Computed values

formula & symmetry & system & theory & result \\
\hline
SeS & P1 & Cl substituting for Se (site 1 of 3), 1 in 12 & rVV10 & unit-cell parameter a 4.307 Å; b-axis length 4.160 Å; c 9.718 Å; doped-site bond distance d_avg, averaged over the 2 nearest neighbours 2.720 Å; relative change in volume per atom 1.016 % \\
Ge6SSe4Te & P1 & Bi substituting for Te, 1 in 4 & DFT (PBEsol) & unit-cell parameter a 3.928 Å; b-axis length 6.834 Å; c 10.69 Å; doped-site bond distance d_avg, averaged over the 6 nearest neighbours 2.889 Å; relative change in volume per atom -0.327 % \\